In5AlN6 (Cm), at 5 GPa by SevenNet-l3i5 (machine-learned potential) -> cell volume per atom 14.6 Å³/atom
HfSiO4 (R-3m), +0.75% (0001) biaxial strain by GGA-PBE -> a-axis lattice constant 5.887 Å, c 28.14 Å, calculated density 3.192 g/cm³, mean nearest-neighbour distance 1.709 Å, shortest center-to-vertex distance in the O coordination polyhedron 1.623 Å, distance from O to its farthest first-shell neighbor 1.940 Å [measured: unstrained HfSiO4 (tetragonal, I41/amd): density 7 g/cm³ (298 K)]
ordered Ge0.75Sn0.25 (P3m1) by GGA-PBEsol -> calculated density 5.436 g/cm³, mean nearest-neighbour distance 2.524 Å, a-axis lattice constant 4.168 Å, c 13.67 Å, average nearest-neighbor distance at the 4-coordinate Sn site 2.603 Å
Sb2Se2Te (R-3m), +1% (0001) biaxial strain by GLLB-SC -> theoretical band-gap energy 0.47 eV
NaC (I41/acd), +2.25% biaxial strain in the (001) plane by GLLB-SC -> theoretical direct gap E_g,dir 6.639 eV
TiVC2 (Fd-3m) by SevenNet-l3i5 (machine-learned potential) -> cell volume per atom 9.6 Å³/atom
SnHfS4, two-dimensional crystal by rSCAN -> conduction-band effective mass 0.30 m0
Sr6N2BiAs (Fm-3m) by PET-OMAD-S (machine-learned potential) -> Hill shear modulus 42.59 GPa, VRH Young's modulus 95.35 GPa, single-crystal elastic constant C11 106.9 GPa, single-crystal elastic constant C12 9.17 GPa, single-crystal elastic constant C44 38.85 GPa, Poisson's ratio (Hill) 0.119
CdMg2ZnS3Se (Cm) by GW (G0W0@PBE) -> theoretical direct gap E_g,dir 3.215 eV
ordered Ga0.5Al0.5N (P3m1) by MACE-MPA-0 (machine-learned potential) -> cell volume per atom 11.2 Å³/atom
β-SnS (Cmcm) by r2SCAN+rVV10 -> E_f -0.54 eV per atom [measured: SnS (Pnma): formation enthalpy -0.518 eV/atom (298 K)]
HfMo2TiO8 (P2/m), uniaxial [001] strain of +1.5% by PBEsol+U -> magnetic moment per atom 0.33 μB per atom